DFT results

formula, symmetry, system, theory, result
TeAsCl, "P63mc, no. 186", -, r2SCAN+D3(BJ), minimum optical phonon frequency ω_min at the Γ point (imaginary modes negative) 24.56 cm-1
Ag2CuZr, "I-4m2, no. 119", -, EAM (force field), minimum optical phonon frequency ω_min at the Γ point (imaginary modes negative) 137.7 cm-1
Ti3Mo2Si2C7, R3m, -1.5% biaxial strain in the (0001) plane, DFT (r2SCAN), minimum optical phonon frequency ω_min at the Γ point (imaginary modes negative) 35.59 cm-1
ordered Cs0.5Rb0.5Ga0.5In0.5O2, "P2/m, no. 10", -, DFT (PBEsol), minimum optical phonon frequency ω_min at the Γ point (imaginary modes negative) 49.09 cm-1; direction-averaged optical dielectric constant 4.430; directionally averaged long-wavelength refractive index 2.105
FeNb5, "P4/mmm, no. 123", "+1.6% biaxial strain in the (001) plane, other dimensions held", hybrid DFT (HSE06), minimum optical phonon frequency ω_min at the Γ point (imaginary modes negative) -51.98 cm-1
TlNaSeTe, "I212121, no. 24", -, DFT (PBEsol), minimum optical phonon frequency ω_min at the Γ point (imaginary modes negative) 19.93 cm-1
Sn2Hg3Se4Te, "R3m, no. 160", -, PET-OMAD-S (machine-learned potential), minimum optical phonon frequency ω_min at the Γ point (imaginary modes negative) -25.29 cm-1
Al4YSr, "F-43m, no. 216", +1% biaxial strain in the (110) plane, DFT (r2SCAN), minimum optical phonon frequency ω_min at the Γ point (imaginary modes negative) 137.6 cm-1